Relaxed structures from a DFT study of the etch step (*O)SiF3 + H2O(g) → *OH + SiF3(OH)(g) (H2O breaking the last Si-O back bond; once the site has reacted with 2 HF) on amorphous SiO2 with 1.4 free OH per nm²

They can include metastable forms, forms that only their symmetry keeps from distorting, and reference structures, such as a clean host or a free molecule. Many lattices were held, and may come from another functional. Learned potentials proposed many of the starting structures, and made any amorphous part.

A slab (10 H, 57 O and 28 Si atoms), relaxed in r2SCAN+rVV10 with the first 34 atoms held:
95
Lattice="12.0481 0 0 -0.1842 12.0409 0 0 0 25" pbc="T T F"
H 6.495 8.504 6
H 1.397 2.37 6.221
H 5.891 4.253 6.189
H 11.44 11.547 6.235
O 0.269 11.591 6.618
O 0.771 2.226 6.933
O 8.161 3.645 7.092
H 10.633 4.226 7.212
Si 6.606 3.958 7.436
Si 6.571 8.685 7.449
Si 0.771 0.764 7.654
O 7.192 10.182 7.744
H 2.94 4.14 7.884
Si 9.444 3.98 8.027
O 5.941 2.668 8.148
O 7.549 7.546 8.092
O 5.076 8.57 8.086
O 2.237 0.405 8.21
O 6.488 5.182 8.481
O 9.145 0.083 8.704
O 11.695 0.874 8.784
O 9.067 5.368 8.81
O 3.884 10.753 8.875
O 9.703 2.679 8.951
Si 7.654 6.183 8.968
Si 7.948 10.878 9.001
Si 3.326 0.06 9.347
Si 10.2 1.178 9.301
Si 4.285 9.267 9.312
O 8.806 9.659 9.647
O 2.968 8.441 9.835
O 6.863 11.426 10.101
O 5.329 9.28 10.562
O 2.308 11.819 10.685
Si 3.036 4.288 9.373
O 3.077 5.881 9.546
O 4.466 1.14 9.634
Si 5.359 2.462 9.622
O 4.413 3.698 10.025
O 1.816 3.644 10.237
O 6.679 2.339 10.546
O 7.349 6.408 10.545
Si 2.896 7.045 10.624
O 10.342 1.042 10.883
O 1.474 6.915 11.349
Si 9.12 9.448 11.263
O 9.074 3.188 11.602
O 4.158 7.086 11.644
O 11.73 3.164 11.664
O 10.566 10.019 11.678
Si 7.046 11.526 11.702
Si 7.662 2.451 11.79
Si 1.283 3.344 11.752
O 9.006 7.905 11.798
Si 10.423 2.291 11.929
Si 5.037 8.422 11.939
Si 7.654 6.987 12.025
O 7.982 10.281 12.073
Si 1.973 0.287 12.153
O 8.109 0.853 12.192
O 1.951 1.931 12.247
H 10.787 6.787 12.451
O 6.468 7.98 12.518
O 0.297 11.778 12.488
O 11.353 6.028 12.639
O 5.722 11.775 12.588
O 1.535 4.664 12.71
Si 0.909 6.201 12.695
O 4.203 9.375 12.91
O 6.846 3.02 13.022
Si 11.228 10.713 13.01
O 7.775 5.861 13.187
O 2.822 11.699 13.234
O 10.306 1.637 13.368
O -0.051 9.517 13.802
Si 9.096 0.581 13.942
O 1.344 7.209 13.909
Si 3.547 10.426 13.938
O 10.001 11.342 13.903
O 5.368 5.829 14.152
Si 5.961 11.979 14.246
O 7.551 11.63 14.395
Si 7.081 2.611 14.591
Si 6.915 5.57 14.578
Si 1.083 8.671 14.62
O 2.437 9.569 14.745
O 5.922 1.463 14.816
H 4.677 5.541 14.752
O 4.786 11.022 14.846
O 8.49 1.867 14.855
O 7.036 4.077 15.269
H 7.402 7.491 15.601
O 7.468 6.544 15.751
O 0.622 8.433 16.15
H -0.073 7.794 16.323

A slab (10 H, 57 O and 28 Si atoms), relaxed in r2SCAN+rVV10 with the first 34 atoms held:
95
Lattice="12.0481 0 0 -0.1842 12.0409 0 0 0 25" pbc="T T F"
H 6.495 8.504 6
H 1.397 2.37 6.221
H 5.891 4.253 6.189
H 11.44 11.547 6.236
O 0.269 11.59 6.618
O 0.771 2.226 6.933
O 8.161 3.645 7.092
H 10.634 4.226 7.212
Si 6.606 3.958 7.436
Si 6.571 8.685 7.449
Si 0.771 0.764 7.654
O 7.192 10.182 7.744
H 2.94 4.14 7.884
Si 9.444 3.98 8.027
O 5.941 2.668 8.148
O 7.549 7.546 8.092
O 5.076 8.57 8.086
O 2.237 0.405 8.21
O 6.488 5.182 8.481
O 9.145 0.083 8.704
O 11.695 0.874 8.784
O 9.067 5.368 8.81
O 3.884 10.753 8.875
O 9.703 2.679 8.951
Si 7.654 6.183 8.968
Si 7.948 10.878 9
Si 3.326 0.06 9.346
Si 10.2 1.178 9.301
Si 4.285 9.267 9.312
O 8.806 9.659 9.647
O 2.968 8.441 9.835
O 6.863 11.426 10.101
O 5.329 9.28 10.562
O 2.308 11.819 10.685
Si 3.038 4.286 9.375
O 4.467 1.139 9.632
Si 5.361 2.459 9.623
O 3.093 5.879 9.562
O 4.414 3.695 10.027
O 1.811 3.648 10.232
O 6.683 2.334 10.538
O 7.34 6.423 10.539
Si 2.883 7.047 10.629
O 10.343 1.045 10.883
O 1.46 6.921 11.344
Si 9.113 9.449 11.265
O 9.068 3.189 11.596
O 11.725 3.167 11.662
Si 1.277 3.348 11.748
O 4.142 7.09 11.677
O 10.556 10.024 11.68
Si 7.042 11.524 11.703
Si 7.661 2.444 11.786
O 8.997 7.906 11.802
Si 10.418 2.295 11.931
Si 5.029 8.446 11.941
Si 7.651 6.987 12.025
O 7.964 10.268 12.072
Si 1.964 0.291 12.15
O 8.11 0.847 12.187
O 1.946 1.935 12.238
H 10.768 6.788 12.48
O 6.435 7.947 12.526
O 0.286 11.785 12.48
O 11.338 6.024 12.628
O 5.715 11.77 12.585
O 1.529 4.674 12.696
Si 0.892 6.204 12.693
O 4.18 9.388 12.899
O 6.835 3.001 13.013
Si 11.217 10.723 13.011
O 7.752 5.834 13.157
H 4.853 5.907 13.212
O 2.807 11.705 13.238
O 10.292 1.65 13.373
O -0.06 9.532 13.804
Si 9.083 0.59 13.946
O 1.323 7.219 13.899
Si 3.53 10.434 13.944
O 9.992 11.355 13.901
O 5.201 5.404 13.957
Si 5.952 11.971 14.245
Si 6.743 5.503 14.44
O 7.544 11.632 14.389
Si 7.05 2.606 14.59
Si 1.067 8.677 14.62
O 2.425 9.57 14.746
O 5.902 1.45 14.814
O 4.775 11.016 14.844
O 8.467 1.873 14.856
O 6.986 4.079 15.25
O 7.078 6.699 15.481
O 0.606 8.436 16.149
H 6.664 6.665 16.346
H -0.084 7.791 16.321

A slab (10 H, 57 O and 28 Si atoms), relaxed in r2SCAN+rVV10 with the first 34 atoms held:
95
Lattice="12.0481 0 0 -0.1842 12.0409 0 0 0 25" pbc="T T F"
H 6.495 8.504 6
H 1.397 2.37 6.221
H 5.891 4.253 6.189
H 11.44 11.547 6.235
O 0.269 11.591 6.618
O 0.771 2.226 6.933
O 8.161 3.645 7.092
H 10.633 4.226 7.212
Si 6.606 3.958 7.436
Si 6.571 8.685 7.449
Si 0.771 0.764 7.654
O 7.192 10.182 7.744
H 2.94 4.14 7.884
Si 9.444 3.98 8.027
O 5.941 2.668 8.148
O 7.549 7.546 8.092
O 5.076 8.57 8.086
O 2.237 0.405 8.21
O 6.488 5.182 8.481
O 9.145 0.083 8.704
O 11.695 0.874 8.784
O 9.067 5.368 8.81
O 3.884 10.753 8.875
O 9.703 2.679 8.951
Si 7.654 6.183 8.968
Si 7.948 10.878 9.001
Si 3.326 0.06 9.347
Si 10.2 1.178 9.301
Si 4.285 9.267 9.312
O 8.806 9.659 9.647
O 2.968 8.441 9.835
O 6.863 11.426 10.101
O 5.329 9.28 10.562
O 2.308 11.819 10.685
Si 3.041 4.285 9.373
O 4.467 1.138 9.631
Si 5.362 2.458 9.622
O 3.103 5.879 9.552
O 4.416 3.694 10.028
O 1.814 3.649 10.231
O 6.687 2.329 10.534
O 7.33 6.429 10.538
Si 2.886 7.043 10.622
O 10.341 1.045 10.884
O 1.465 6.907 11.335
Si 9.111 9.448 11.266
O 9.069 3.191 11.596
O 11.728 3.167 11.659
Si 1.28 3.35 11.748
O 4.15 7.086 11.666
O 10.554 10.019 11.688
Si 7.041 11.527 11.703
Si 7.661 2.447 11.785
O 8.988 7.907 11.806
Si 10.419 2.297 11.93
Si 5.026 8.446 11.94
Si 7.645 6.984 12.026
Si 1.962 0.294 12.148
O 7.963 10.27 12.073
O 8.11 0.848 12.189
O 1.949 1.936 12.236
H 10.774 6.789 12.534
O 6.433 7.955 12.541
O 0.283 11.791 12.476
O 11.348 6.02 12.628
O 5.713 11.772 12.582
O 1.537 4.671 12.696
Si 0.901 6.201 12.694
O 4.175 9.383 12.902
O 6.827 3.001 13.006
Si 11.214 10.73 13.014
H 4.872 5.847 13.115
O 7.733 5.838 13.162
O 2.805 11.706 13.237
O 10.291 1.652 13.372
O -0.057 9.555 13.826
Si 9.077 0.597 13.942
O 5.181 5.421 13.922
O 1.346 7.233 13.877
Si 3.527 10.435 13.943
O 9.987 11.36 13.903
Si 5.948 11.98 14.242
O 7.539 11.634 14.391
Si 6.708 5.509 14.45
Si 7.043 2.618 14.587
Si 1.065 8.666 14.615
O 5.897 1.457 14.811
O 8.459 1.879 14.848
O 2.42 9.578 14.753
O 4.777 11.014 14.84
O 6.979 4.089 15.242
H 6.827 7.539 15.38
O 6.968 6.616 15.603
O 0.541 8.265 16.087
H 0.35 8.961 16.718
